Formula & System & Method & Remark & Result \\
\hline
amorphous SiO$_2$ with 4.1 OH per 100 Å² of surface & reaction O-H* + Ru(EtCp)(dmpd) → O-Ru(EtCp)* + Hdmpd (Ru(EtCp)(dmpd) = (2,4-dimethylpentadienyl)(ethylcyclopentadienyl)ruthenium) at a full inhibitor layer of butylphosphonic acid (bound by BuPO3H2 + OH* → PC4H10O3* + H2O; 3.4 per nm²), less one molecule per cell,, 1.45 nm² periodic slab model & r2SCAN+rVV10 & an unconfirmed saddle; one patch of a glass that a learned potential made; the slab has a lower form & interatomic distance between the reacting hydrogen and carbon atoms at the transition state 1.09 Å; interatomic distance between the reacting ruthenium and oxygen atoms at the transition state 2.92 Å; interatomic distance between the reacting oxygen and hydrogen atoms at the transition state 2.56 Å; shortest reacting Ru–C bond distance in the transition-state structure, of 5 2.15 Å; longest of the 5 reacting Ru–C distances at the transition state 2.90 Å \\
amorphous HfO$_2$ with 6.7 OH per 100 Å² of surface & reaction O-H* + Ru(tmm)(CO)3 → O-Ru(CO)3(tmm·H)* (Ru(tmm)(CO)3 = tricarbonyl(trimethylenemethane)ruthenium) at a full inhibitor layer of acetylacetone (enol) (bound by Hacac + OH* → C5H7O2* + H2O; 3.3 per nm²), less one molecule per cell,, 1.19 nm² periodic slab model & r2SCAN+rVV10 & an unconfirmed saddle; one patch of a glass that a learned potential made & interatomic distance between the reacting hydrogen and carbon atoms at the transition state 1.83 Å; interatomic distance between the reacting ruthenium and oxygen atoms at the transition state 2.94 Å; interatomic distance between the reacting oxygen and hydrogen atoms at the transition state 0.98 Å; interatomic distance between the reacting ruthenium and carbon atoms at the transition state 3.35 Å \\
a-Si$_3$N$_4$ slab terminated by NH$_2$ (4.3 nm⁻²) and NH (4.3 nm⁻²) & reaction N-H* + Ru(EtCp)2 → N-Ru(EtCp)* + EtCpH (Ru(EtCp)2 = bis(ethylcyclopentadienyl)ruthenium) at a full inhibitor layer of trichloro(propyl)silane (bound by Si(nPr)Cl3 + H* → SiC3H7Cl2* + HCl; 2.6 per nm²), less one molecule per cell,, 1.16 nm² periodic slab model & r2SCAN+rVV10 & one patch of a glass that a learned potential made; the slab has a lower form & interatomic distance between the reacting hydrogen and carbon atoms at the transition state 1.35 Å; interatomic distance between the reacting ruthenium and nitrogen atoms at the transition state 2.27 Å; interatomic distance between the reacting nitrogen and hydrogen atoms at the transition state 1.37 Å; shortest reacting Ru–C bond distance in the transition-state structure, of 5 2.30 Å; longest of the 5 reacting Ru–C distances at the transition state 3.41 Å \\
amorphous Al$_2$O$_3$ with 7.2 OH per 100 Å² of surface & reaction O-H* + Ru(EtCp)2 → O-Ru(EtCp)* + EtCpH (Ru(EtCp)2 = bis(ethylcyclopentadienyl)ruthenium) at a full inhibitor layer of bis(dimethylamino)dimethylsilane (bound by SiMe2(NMe2)2 + H* → SiC4H12N* + C2H7N; 1.8 per nm²), 1.11 nm² periodic slab model & r2SCAN+rVV10 & one patch of a glass that a learned potential made; the slab has a lower form & interatomic distance between the reacting hydrogen and carbon atoms at the transition state 1.31 Å; interatomic distance between the reacting ruthenium and oxygen atoms at the transition state 2.11 Å; interatomic distance between the reacting oxygen and hydrogen atoms at the transition state 1.32 Å; shortest reacting Ru–C bond distance in the transition-state structure, of 5 2.21 Å; longest of the 5 reacting Ru–C distances at the transition state 3.20 Å \\